First-principles data

B2GP-PLYP-D3(BJ)//ωB97X-D3(BJ) gives the gas-phase dissociative ionization e⁻ + RuCpCl(CO) → RuCl(CO) + Cp⁺ + 2 e⁻ (remark: not checked against measurements; a ground state's spin is unsure) a thermochemical reaction threshold ΔE(0 K) of 12.64 eV.
r2SCAN-D4//ωB97X-D3(BJ) predicts that the gas-phase electron-impact dissociative ionization e + BeCl2 → BeCl⁺ + Cl + 2e (remark: not checked against measurements) has a thermochemical reaction threshold ΔE(0 K) of 14.21 eV.
CCSD(T)//ωB97X-D3(BJ) gives the gas-phase dissociative ionization e⁻ + Si(nPr)Cl → Si(nPr) + Cl⁺ + 2 e⁻ (remark: not checked against measurements) a thermochemical reaction threshold ΔE(0 K) of 17.39 eV.
PBE0-D3(BJ)//ωB97X-D3(BJ) gives electron-impact dissociative attachment of MnOCl2 gas forming MnCl2 and O⁻ (remark: not checked against measurements) a thermochemical reaction threshold ΔE(0 K) of 0.92 eV.
B2GP-PLYP-D3(BJ)//ωB97X-D3(BJ) predicts that the gas-phase dissociative electron attachment e⁻ + GaBr3(SMe2) → GaBr3⁻ + Me2S (remark: not checked against measurements) has a thermochemical reaction threshold ΔE(0 K) of -0.79 eV.
CCSD(T)//ωB97X-D3(BJ) predicts that the gas-phase dissociative ionization e⁻ + BCl2(OMe) → BCl(OMe)⁺ + Cl + 2 e⁻ (remark: not checked against measurements) has a thermochemical reaction threshold ΔE(0 K) of 11.71 eV.
B2GP-PLYP-D3(BJ)//ωB97X-D3(BJ) gives electron-impact dissociative attachment of TiCl3(NH2) gas forming TiCl2(NH2) and Cl⁻ (remark: not checked against measurements) a thermochemical reaction threshold ΔE(0 K) of 0.63 eV.
ωB97M-V//ωB97X-D3(BJ) predicts that the GaO⁺ + OH + 2e⁻ channel in electron ionization of gas-phase GaO(OH) (remark: not checked against measurements; unsure, as CCSD(T) disagrees) has a thermochemical reaction threshold ΔE(0 K) of 13.46 eV.
PBE0-D3(BJ)//ωB97X-D3(BJ) predicts that dissociative electron capture by gaseous TaCl5(CO) to give TaCl4(CO)⁻ and atomic chlorine (remark: not checked against measurements) has a thermochemical reaction threshold ΔE(0 K) of 0.62 eV.
B2GP-PLYP-D3(BJ)//ωB97X-D3(BJ) gives the gas-phase dissociative ionization e⁻ + SnCl3(NSi2H6) → SnCl2(NSi2H6)⁺ + Cl + 2 e⁻ (remark: not checked against measurements) a thermochemical reaction threshold ΔE(0 K) of 11.45 eV.
B2GP-PLYP-D3(BJ)//ωB97X-D3(BJ) predicts that Cl⁺ fragment ion production via e⁻ + ZrF2Cl → ZrF2 + Cl⁺ + 2e⁻ in the gas phase (remark: not checked against measurements; a ground state's spin is unsure) has a thermochemical reaction threshold ΔE(0 K) of 18.29 eV.
ωB97M-V//ωB97X-D3(BJ) predicts that dissociative electron capture by gaseous GeH3I to give GeH2I⁻ and atomic hydrogen (remark: not checked against measurements) has a thermochemical reaction threshold ΔE(0 K) of 0.85 eV.
r2SCAN-D4//ωB97X-D3(BJ) gives the gas-phase dissociative electron attachment e⁻ + GeH3(iBu) → GeH2(iBu) + H⁻ (remark: not checked against measurements) a thermochemical reaction threshold ΔE(0 K) of 2.77 eV.
r2SCAN-D4//ωB97X-D3(BJ) gives the gas-phase dissociative ionization e⁻ + C2F5CH=CH2 → CH2CHCF2⁺ + CF3 + 2 e⁻ (parent molecule: 3,3,4,4,4-pentafluoro-1-butene) a thermochemical reaction threshold ΔE(0 K) of 10.93 eV.
B2GP-PLYP-D3(BJ)//ωB97X-D3(BJ) gives the gas-phase dissociative ionization e⁻ + IrCp(NMe3) → Ir(NMe3) + Cp⁺ + 2 e⁻ (remark: not checked against measurements; spin-contaminated) a thermochemical reaction threshold ΔE(0 K) of 11.83 eV.
ωB97M-V//ωB97X-D3(BJ) gives the gas-phase dissociative ionization e⁻ + InMeCl2 → InMeCl + Cl⁺ + 2 e⁻ (remark: not checked against measurements) a thermochemical reaction threshold ΔE(0 K) of 16.96 eV.